Computed values

Task: estimate the GIPAW in r2SCAN-L, on the structure from r2SCAN result for chalcopyrite magnesium germanium phosphide.
Answer: ²⁵Mg chemical shift 69.6 ppm